Calculated properties

Task: estimate the HSE06 ΔSCF on r²SCAN+rVV10 geometries result for an O atom (bonded to C; one of 4 alike) of intact adsorbed Mo(CO)6 on fluorinated (001) surface of monoclinic HfO2 with a bridging F coverage of 7.6 nm⁻² (θ = 0.95 nm⁻²) (remark: its lab check passed, but had no case like this; one of several forms of this termination; the surface is metastable, as it has a lower form).
Answer: E_B(O 1s) (adsorbate-free surface E_vac = 0, calibrated to one experimental line) 539.93 eV and O 1s core-level shift with respect to the substrate line 3.45 eV

Q: What does PBEsol ΔSCF on r²SCAN+rVV10 geometries give for a surface O atom (bonded to Zn, and to Sn of the adsorbate; 0.5 Å above the adsorbate-free surface's top heavy atom) beside the adsorbed product of the step O-H* + SnBr4 → O-SnBr3* + HBr on hydroxyl-terminated wurtzite ZnO(0001) with bridging OH at a surface density of 5.6 nm⁻² (θ = 0.92 nm⁻²) (remark: its lab check passed, but had no case like this; the slab has an unscreened polarization field; the slab's own field lowers the top's lines by roughly 0.2 eV against the substrate's; the product may have lower forms)?
A: The E_B(O 1s) (adsorbate-free surface E_vac = 0, calibrated to one experimental line) is 532.76 eV and the O 1s core-level shift with respect to the substrate line is -0.76 eV.